TbMoO4Cl in C2/m by r2SCAN meta-GGA → volume per atom 17 Å^3/atom
CrZrTe4 in P2/m, monoclinic by rev-vdW-DF2 → average surface energy of the equilibrium crystal shape 0.40 J m⁻², relative area of the most exposed facet family in the Wulff construction 51 %, equilibrium morphology flatness 2.68, degree of elongation of the equilibrium particle shape 1.09, Wulff crystal sphericity 0.78, formation energy of a 5-nanometer particle -0.391 eV/atom
ThNCl in R-3m, rhombohedral by optB86b-vdW → density 7.07 g cm⁻³, E_compound − E_competing phases 61 meV/atom
PbSb2Te4 in R-3m, rhombohedral by r²SCAN+rVV10 → density 6.83 g cm⁻³, E_compound − E_competing phases 7 meV/atom, atomization energy per atom 2.87 eV/atom
YZrPd6 (111) surface in P4/mmm, tetragonal by r2SCAN meta-GGA → surface energy 1.9 J m⁻²
Ti5Si4 (110) surface in P41212, tetragonal by the study of adsorption in BEEF-vdW (on RPBE's structures) → Bayesian error estimate σ for the adsorption energy of oxygen (BEEF-vdW) 0.31 eV
Sr2CuN2 in I4/mmm, tetragonal by optB86b-vdW → volume per atom 18 Å^3/atom
Hf12Sn3TaO32 in C2, monoclinic by HSE06 hybrid DFT → calculated band gap 0.9 eV
NaCu7Zn16Al8S32 in I-42m by B3LYP → formation energy from the elements -1.1 eV/atom
Y3GaTe2 in C2/m, monoclinic by r²SCAN+rVV10 → bulk modulus 60 GPa
orthorhombic Cu2ZnSiSe4 by an optimally tuned hybrid (PBE-based) → tuned short-range exact-exchange mixing parameter 26.2 %, spread of the Wannier function used for tuning 4.00 Å²
Sc11Ir4 (110) surface in Fm-3m, cubic by r2SCAN meta-GGA → surface energy 1.6 J m⁻²